Relaxed structures from a DFT study of MoCl5 adsorbed on hydroxylated bixbyite Y2O3(111), with 3.1 bridging OH per nm²

They can include metastable forms and reference structures, such as a clean host or a free molecule. Learned potentials proposed many of the starting structures, and made any amorphous part.

A slab (Cl5H12MoO78Y48, net moment 1 μB), relaxed in r2SCAN+rVV10 with the first 49 atoms held:
144
Lattice="14.9658 0 0 -7.4829 12.9608 0 0 0 32" pbc="T T F"
H -1.825 3.313 5.002
H 5.525 9.718 5.001
H -3.696 12.884 5
H 0.259 6.599 5.153
H -1.896 9.438 5.152
H 1.629 9.884 5.155
O -1.912 3.443 5.949
O 5.454 9.578 5.948
O -3.539 12.895 5.947
O 0.044 6.606 6.089
O -1.782 9.615 6.089
O 1.737 9.692 6.09
O 3.625 6.319 6.573
O -3.821 6.657 6.573
O 0.195 12.936 6.573
O 10.947 0.073 6.771
O 9.253 3.142 6.771
O 2.075 3.438 6.77
O 5.58 3.372 6.772
O 7.615 6.438 6.772
O 9.425 9.44 6.77
Y -1.958 5.545 7.085
Y 3.656 8.487 7.086
Y -1.699 11.879 7.085
Y 3.739 2.058 7.239
Y 7.326 2.067 7.162
Y 11.31 2.204 7.24
Y 9.509 5.306 7.162
Y 5.612 5.577 7.162
Y 7.397 8.688 7.24
Y 1.765 5.472 7.426
Y -0.001 8.637 7.362
Y -3.624 8.691 7.426
Y 1.857 11.748 7.427
Y 0.221 2.395 7.503
Y -5.519 11.567 7.505
Y 5.295 11.95 7.504
O 1.839 0.818 7.775
O 13.335 1.179 7.775
O 7.274 10.954 7.776
O 5.481 0.798 8.087
O 11.531 4.343 8.086
O -0.264 4.528 8.118
O 5.435 7.81 8.087
O 3.69 10.464 8.118
O -3.429 10.92 8.118
O -1.657 7.545 8.301
O 1.773 7.75 8.301
O -0.12 10.617 8.302
O 7.569 2.339 9.3
O 5.71 5.252 9.316
O 9.189 5.435 9.326
O 11.029 1.925 9.461
O 3.637 2.458 9.474
O 7.801 8.576 9.497
O 1.995 12.146 9.63
O 0.227 2.153 9.725
O 2.031 5.169 9.651
O -4.029 8.591 9.652
O -5.73 11.677 9.729
O 5.503 12.076 9.726
Y 2.103 0.948 10.105
Y 13.096 1.332 10.1
Y 7.253 10.665 10.107
Y 5.616 1.352 10.191
Y 10.996 4.176 10.179
Y 5.851 7.426 10.193
Y -0.006 4.322 10.318
Y -3.736 10.795 10.337
Y 3.728 10.794 10.322
Y 7.49 4.329 10.37
Y 9.128 1.215 10.459
Y 3.969 4.45 10.497
Y -2.107 7.672 10.494
Y 0.235 10.942 10.524
Y 1.869 7.299 10.553
Y 9.36 7.307 10.564
O 1.968 9.515 10.912
O -1.737 9.835 10.945
O 4.019 0.027 10.984
O 12.933 3.453 10.991
O -0.259 6.492 10.989
O 5.484 9.465 10.987
O 7.201 0.075 11.144
O 11.347 6.179 11.199
O 3.948 6.71 11.188
O 5.785 3.246 11.394
O 9.283 3.378 11.37
O 7.415 6.354 11.424
O 13.187 0.837 12.332
O 1.64 1.111 12.337
O 7.629 10.975 12.339
O 0.314 4.065 12.497
O -4.076 10.692 12.512
O 3.75 11.126 12.523
O 9.555 0.822 12.553
O 3.429 4.3 12.599
O 9.59 7.817 12.743
O 1.648 7.455 12.847
O 0.227 10.715 12.799
Y -1.738 3.078 13.189
Y -0.081 6.099 13.229
O -1.833 7.805 13.16
Y 2.156 9.662 13.173
Y 5.598 9.859 13.195
Y -1.907 10.19 13.186
Y -3.91 12.924 13.209
Y 7.486 12.95 13.297
Y 3.662 6.444 13.422
Y 0.122 12.936 13.406
Y 9.351 2.981 13.521
Y 5.454 3.326 13.55
Y 11.145 6.301 13.451
Y 11.321 0.119 13.581
Y 1.966 3.055 13.586
Y 7.618 6.561 13.585
Y 9.119 9.78 13.604
O -1.931 12.269 13.73
O -2.009 5.121 13.775
O 7.346 2.187 13.899
O 9.332 5.158 13.855
O 5.698 5.5 13.93
O 3.998 8.576 13.862
O 7.238 8.659 13.983
O 3.815 1.979 14.082
O 11.368 2.292 14.068
H -1.827 7.872 14.133
O 5.744 11.886 14.546
O -5.733 12.02 14.522
O -0.043 2.021 14.552
O 1.769 5.222 14.665
O -3.637 9.412 14.733
O 2.026 11.998 14.683
H -0.251 2.016 15.491
H 5.868 11.684 15.478
H -5.496 12.05 15.458
H 1.681 5.364 15.612
H 1.902 11.829 15.621
Cl -0.998 9.358 15.818
Cl -3.589 6.915 16.18
Mo -3.506 9.393 16.469
Cl 9.118 9.405 16.725
Cl -3.425 11.687 16.854
Cl -2.779 8.871 18.597

A slab (Cl5H12MoO78Y48, net moment 1 μB), relaxed in r2SCAN+rVV10 with the first 49 atoms held:
144
Lattice="14.9658 0 0 -7.4829 12.9608 0 0 0 32" pbc="T T F"
H -1.825 3.313 5.002
H 5.525 9.718 5.001
H -3.696 12.884 5
H 0.259 6.599 5.153
H -1.896 9.438 5.152
H 1.629 9.884 5.155
O -1.912 3.443 5.949
O 5.454 9.578 5.948
O -3.539 12.895 5.947
O 0.044 6.606 6.089
O -1.782 9.615 6.089
O 1.737 9.692 6.09
O 3.625 6.319 6.573
O -3.821 6.657 6.573
O 0.195 12.936 6.573
O 10.947 0.073 6.771
O 9.253 3.142 6.771
O 2.075 3.438 6.77
O 5.58 3.372 6.772
O 7.615 6.438 6.772
O 9.425 9.44 6.77
Y -1.958 5.545 7.085
Y 3.656 8.487 7.086
Y -1.699 11.879 7.085
Y 3.739 2.058 7.239
Y 7.326 2.067 7.162
Y 11.31 2.204 7.24
Y 9.509 5.306 7.162
Y 5.612 5.577 7.162
Y 7.397 8.688 7.24
Y 1.765 5.472 7.426
Y -0.001 8.637 7.362
Y -3.624 8.691 7.426
Y 1.857 11.748 7.427
Y 0.221 2.395 7.503
Y -5.519 11.567 7.505
Y 5.295 11.95 7.504
O 1.839 0.818 7.775
O 13.335 1.179 7.775
O 7.274 10.954 7.776
O 5.481 0.798 8.087
O 11.531 4.343 8.086
O -0.264 4.528 8.118
O 5.435 7.81 8.087
O 3.69 10.464 8.118
O -3.429 10.92 8.118
O -1.657 7.545 8.301
O 1.773 7.75 8.301
O -0.12 10.617 8.302
O 7.597 2.297 9.317
O 5.725 5.232 9.302
O 9.174 5.385 9.314
O 11.016 1.913 9.491
O 3.635 2.446 9.46
O 7.787 8.58 9.476
O 2.04 5.151 9.633
O -4.028 8.612 9.648
O 0.227 2.155 9.727
O -5.731 11.681 9.729
O 1.982 12.147 9.659
O 5.494 12.079 9.734
Y 2.092 0.947 10.098
Y 13.098 1.344 10.1
Y 7.254 10.662 10.107
Y 5.599 1.354 10.17
Y 10.99 4.18 10.19
Y 5.844 7.416 10.191
Y 0.003 4.333 10.332
Y -3.725 10.796 10.322
Y 3.727 10.785 10.337
Y 7.49 4.308 10.372
Y 9.131 1.204 10.544
Y 3.974 4.443 10.461
Y 1.877 7.278 10.527
Y 9.349 7.295 10.495
Y -2.104 7.683 10.541
Y 0.223 10.946 10.524
O -0.223 6.496 10.918
O 1.935 9.517 10.943
O 4.01 0.028 10.986
O 12.937 3.471 11
O 5.493 9.463 10.998
O -1.729 9.923 10.99
O 7.162 0.078 11.162
O 11.304 6.177 11.179
O 3.951 6.68 11.15
O 5.779 3.227 11.381
O 9.286 3.358 11.424
O 7.397 6.325 11.395
O 13.182 0.859 12.33
O 1.624 1.117 12.33
O 7.62 10.979 12.344
O 0.275 4.155 12.542
O -4.118 10.636 12.504
O 3.77 11.121 12.542
O 3.427 4.266 12.553
O 9.477 7.833 12.599
O 9.468 0.759 12.729
O 1.686 7.4 12.814
O -1.89 7.777 12.8
O 0.368 10.838 12.935
Y -1.739 3.182 13.209
Y -0.216 6.287 13.185
Y 2.286 9.501 13.201
Y 5.659 9.872 13.21
Y -3.936 12.909 13.181
Y 0.006 -0.001 13.292
Y -2.159 9.937 13.251
Y 7.357 0.176 13.4
Y 3.665 6.373 13.41
Y -3.745 6.563 13.416
Y 11.405 0.162 13.544
Y 5.402 3.368 13.53
Y 1.938 3.093 13.581
Y 9.374 3.076 13.587
Y 7.637 6.569 13.551
Y 9.148 9.721 13.593
O -2.025 12.106 13.724
O 4.103 8.489 13.764
O 7.31 2.312 13.903
O -2.067 5.202 13.863
O 9.393 5.265 13.927
O 5.706 5.501 13.904
H 0.186 10.655 13.873
O 3.803 1.954 14.059
O 11.377 2.32 14.05
O 7.279 8.665 14.09
O -0.051 2.036 14.546
O 5.811 11.925 14.528
O -5.704 11.983 14.551
O 1.947 5.184 14.706
O -3.857 8.788 14.654
Cl -0.116 9.089 15.275
H -0.274 2.038 15.481
Cl 2.878 11.295 15.52
H 5.702 11.723 15.462
O 0.156 12.122 15.546
H -5.584 12.164 15.488
H 1.848 5.366 15.644
H -3.611 8.807 15.585
Mo 0.618 11.167 16.894
Cl 1.775 9.41 17.902
Cl -1.385 10.873 17.956
Cl 1.343 12.787 18.314

A slab (Cl5H12MoO78Y48, net moment 1 μB), relaxed in r2SCAN+rVV10 with the first 49 atoms held:
144
Lattice="14.9658 0 0 -7.4829 12.9608 0 0 0 32" pbc="T T F"
H -1.825 3.313 5.002
H 5.525 9.718 5.001
H -3.696 12.884 5
H 0.259 6.599 5.153
H -1.896 9.438 5.152
H 1.629 9.884 5.155
O -1.912 3.443 5.949
O 5.454 9.578 5.948
O -3.539 12.895 5.947
O 0.044 6.606 6.089
O -1.782 9.615 6.089
O 1.737 9.692 6.09
O 3.625 6.319 6.573
O -3.821 6.657 6.573
O 0.195 12.936 6.573
O 10.947 0.073 6.771
O 9.253 3.142 6.771
O 2.075 3.438 6.77
O 5.58 3.372 6.772
O 7.615 6.438 6.772
O 9.425 9.44 6.77
Y -1.958 5.545 7.085
Y 3.656 8.487 7.086
Y -1.699 11.879 7.085
Y 3.739 2.058 7.239
Y 7.326 2.067 7.162
Y 11.31 2.204 7.24
Y 9.509 5.306 7.162
Y 5.612 5.577 7.162
Y 7.397 8.688 7.24
Y 1.765 5.472 7.426
Y -0.001 8.637 7.362
Y -3.624 8.691 7.426
Y 1.857 11.748 7.427
Y 0.221 2.395 7.503
Y -5.519 11.567 7.505
Y 5.295 11.95 7.504
O 1.839 0.818 7.775
O 13.335 1.179 7.775
O 7.274 10.954 7.776
O 5.481 0.798 8.087
O 11.531 4.343 8.086
O -0.264 4.528 8.118
O 5.435 7.81 8.087
O 3.69 10.464 8.118
O -3.429 10.92 8.118
O -1.657 7.545 8.301
O 1.773 7.75 8.301
O -0.12 10.617 8.302
O 7.564 2.321 9.301
O 5.698 5.245 9.311
O 9.178 5.395 9.305
O 11.027 1.928 9.469
O 3.636 2.45 9.476
O 7.782 8.586 9.479
O 2.064 5.171 9.648
O -4.029 8.604 9.64
O 1.992 12.146 9.641
O 0.23 2.156 9.73
O -5.748 11.682 9.734
O 5.487 12.07 9.738
Y 2.096 0.949 10.108
Y 13.092 1.344 10.112
Y 7.249 10.668 10.084
Y 5.61 1.338 10.185
Y 10.995 4.189 10.186
Y 5.854 7.412 10.194
Y 0.008 4.338 10.326
Y -3.747 10.784 10.322
Y 3.7 10.793 10.34
Y 7.487 4.311 10.358
Y 9.13 1.218 10.472
Y 3.981 4.438 10.486
Y 9.365 7.293 10.484
Y -2.074 7.682 10.55
Y 0.195 10.946 10.518
Y 1.913 7.313 10.558
O -0.17 6.51 10.95
O 1.927 9.538 10.92
O -1.773 9.904 10.917
O 4.014 0.018 11.001
O 12.931 3.47 10.998
O 5.483 9.458 11.02
O 7.181 0.073 11.165
O 11.338 6.191 11.183
O 3.987 6.698 11.25
O 5.772 3.223 11.387
O 9.274 3.389 11.383
O 7.419 6.33 11.367
O 13.171 0.846 12.335
O 1.631 1.104 12.341
O 7.582 10.981 12.349
O 9.553 0.819 12.549
O 0.273 4.097 12.504
O -4.081 10.646 12.524
O 3.41 4.273 12.602
O 9.5 7.829 12.589
O 3.751 11.016 12.605
O 0.142 10.663 12.807
O 1.792 7.493 12.872
O -1.807 7.804 12.866
Y -1.762 3.153 13.203
Y -0.149 6.233 13.21
Y 2.007 9.73 13.222
Y -2.003 10.005 13.171
Y 5.735 9.968 13.155
Y -3.885 12.896 13.212
Y -0.009 0.02 13.301
Y -3.706 6.572 13.424
Y 0.06 12.927 13.415
Y 9.373 3.041 13.536
Y 5.468 3.289 13.541
Y 3.606 6.237 13.463
Y 7.664 6.535 13.513
Y 11.29 0.125 13.604
Y 1.906 3.044 13.585
Y 9.193 9.704 13.582
O -2.032 5.194 13.846
O 5.731 5.466 13.797
O -1.969 12.151 13.846
O 7.357 2.195 13.897
O 9.424 5.247 13.893
O 7.227 8.641 13.97
O 3.798 1.962 14.07
O 11.36 2.291 14.082
O 5.802 11.916 14.507
O -5.702 11.968 14.544
O -0.064 2.024 14.558
O 1.65 5.174 14.588
O 4.022 8.823 14.601
O 1.9 12.059 14.593
O -3.9 8.735 14.686
H 5.684 11.681 15.437
H -0.296 2.044 15.491
H 1.762 5.449 15.505
H 1.897 11.748 15.505
H -5.617 12.135 15.487
H -3.718 8.752 15.63
Cl 1.335 8.909 15.806
Cl 3.889 6.37 16.307
Mo 3.861 8.8 16.388
Cl 3.86 11.13 16.812
Cl 6.073 8.767 16.966
Cl 2.999 8.472 18.517

A slab (Cl5H12MoO78Y48, net moment 1 μB), relaxed in r2SCAN+rVV10 with the first 49 atoms held:
144
Lattice="14.9658 0 0 -7.4829 12.9608 0 0 0 32" pbc="T T F"
H -1.825 3.313 5.002
H 5.525 9.718 5.001
H -3.696 12.884 5
H 0.259 6.599 5.153
H -1.896 9.438 5.152
H 1.629 9.884 5.155
O -1.912 3.443 5.949
O 5.454 9.578 5.948
O -3.539 12.895 5.947
O 0.044 6.606 6.089
O -1.782 9.615 6.089
O 1.737 9.692 6.09
O 3.625 6.319 6.573
O -3.821 6.657 6.573
O 0.195 12.936 6.573
O 10.947 0.073 6.771
O 9.253 3.142 6.771
O 2.075 3.438 6.77
O 5.58 3.372 6.772
O 7.615 6.438 6.772
O 9.425 9.44 6.77
Y -1.958 5.545 7.085
Y 3.656 8.487 7.086
Y -1.699 11.879 7.085
Y 3.739 2.058 7.239
Y 7.326 2.067 7.162
Y 11.31 2.204 7.24
Y 9.509 5.306 7.162
Y 5.612 5.577 7.162
Y 7.397 8.688 7.24
Y 1.765 5.472 7.426
Y -0.001 8.637 7.362
Y -3.624 8.691 7.426
Y 1.857 11.748 7.427
Y 0.221 2.395 7.503
Y -5.519 11.567 7.505
Y 5.295 11.95 7.504
O 1.839 0.818 7.775
O 13.335 1.179 7.775
O 7.274 10.954 7.776
O 5.481 0.798 8.087
O 11.531 4.343 8.086
O -0.264 4.528 8.118
O 5.435 7.81 8.087
O 3.69 10.464 8.118
O -3.429 10.92 8.118
O -1.657 7.545 8.301
O 1.773 7.75 8.301
O -0.12 10.617 8.302
O 7.57 2.318 9.306
O 5.707 5.24 9.303
O 9.171 5.391 9.306
O 11.03 1.928 9.478
O 3.636 2.44 9.476
O 7.783 8.584 9.471
O 2.042 5.152 9.642
O -4.035 8.589 9.646
O 1.994 12.156 9.639
O 0.225 2.165 9.74
O -5.729 11.678 9.738
O 5.51 12.088 9.736
Y 2.1 0.944 10.117
Y 13.097 1.336 10.087
Y 7.256 10.666 10.113
Y 5.613 1.34 10.188
Y 10.978 4.181 10.188
Y 5.838 7.424 10.187
Y 0.012 4.35 10.34
Y -3.728 10.775 10.342
Y 3.726 10.802 10.33
Y 7.472 4.315 10.361
Y 9.12 1.21 10.491
Y 3.973 4.441 10.483
Y 1.911 7.313 10.512
Y 9.33 7.293 10.464
Y -2.1 7.658 10.547
Y 0.221 10.934 10.536
O -0.186 6.513 10.923
O 1.981 9.534 10.912
O -1.748 9.859 10.938
O 4.02 0.017 11.011
O 12.924 3.468 11.028
O 5.495 9.467 11.005
O 7.185 0.074 11.176
O 11.288 6.165 11.226
O 3.968 6.691 11.171
O 5.774 3.232 11.391
O 9.265 3.388 11.388
O 7.389 6.336 11.389
O 1.621 1.128 12.349
O 13.212 0.879 12.361
O 7.632 10.986 12.351
O -4.032 10.639 12.546
O 3.774 11.15 12.534
O 9.529 0.833 12.593
O 0.18 4.186 12.596
O 3.406 4.289 12.573
O 9.455 7.873 12.565
O 1.708 7.468 12.769
O -1.886 7.685 12.844
O 0.198 10.686 12.783
Y 13.243 2.98 13.157
Y -0.055 6.361 13.198
Y 2.158 9.682 13.196
Y 5.619 9.861 13.215
Y -1.925 9.974 13.203
Y -3.854 12.89 13.219
Y -7.456 12.935 13.314
Y 3.669 6.439 13.422
Y 11.082 6.712 13.41
Y 0.08 12.891 13.424
Y 9.339 3.057 13.533
Y 5.44 3.318 13.545
Y 7.599 6.576 13.545
Y 11.278 0.116 13.608
Y 1.942 3.107 13.591
Y 9.174 9.755 13.599
O 4.016 8.578 13.849
O -1.947 12.124 13.849
O 7.339 2.2 13.899
O 9.379 5.288 13.887
O 5.703 5.488 13.906
O 11.365 2.333 14.03
O 3.79 1.972 14.081
O 7.277 8.676 14.078
O -0.04 1.999 14.561
O 1.881 5.283 14.642
O 5.743 11.902 14.56
O -5.686 11.984 14.57
O -3.951 8.719 14.683
O 2.017 11.946 14.666
Cl -2.013 5.176 14.865
Cl 0.095 8.626 15.17
H -0.284 2.09 15.487
H 5.827 11.703 15.498
H -5.546 12.164 15.504
H 1.681 5.512 15.558
H -3.671 8.683 15.604
H 1.823 11.712 15.581
O -2.248 8.577 17.227
Cl 0.141 10.883 17.449
Mo -0.621 8.686 17.547
Cl 0.421 6.614 17.657
Cl -0.565 8.803 19.835
